compound & space group & theory & calculated energy gap [eV] \\
\hline
Cd$_{2}$MgSeS$_{2}$ & Cc, #9 & r2SCAN+rVV10 & 2.16 \\